{"formula": "amorphous-phase CaMgSi2O6", "case": "reaction Mg-O + NH3 → Mg-NH2 + H-O of one molecule with one Mg-O bond, at one 2.1 Å bond picked for a low transition state, with the attacked Mg bonded to 5 O, and the leaving O to 1 Si, 2 Mg and 1 Ca at angles of 94°, 96° and 163° to the bond, in the product", "xc": "r2SCAN+rVV10", "remark": "a learned potential made the glass; other bonds change too", "Bader atomic charge Q of the attacked magnesium centre [e]": 1.68, "leaving O Bader charge [e]": -1.56, "partial charge (Bader) on the molecule's N [e]": -1.46, "net Bader charge on the transferring H [e]": 0.66}